amorphous InGaZnO4, Ga atom (bonded to 5 O at 1.82 to 2.01 Å), defect-free, quenched sample 8 | r2SCAN with semicore states (remark: such values missed their lab check; a learned potential made the glass) | C_Q(⁷¹Ga) 31.2 MHz